DFT results

We ran r2SCAN on W substituting for Si at the (113) twin boundary in C54 TiSi2 (substituting on the most compressed Si site, one solute atom per 0.72 nm², with a the shortest axis and c the longest) (remark: not checked against measurements) and found that its E_seg vs. substitutional solute in bulk TiSi₂ (E_seg < 0: segregation favored) is -0.35 eV.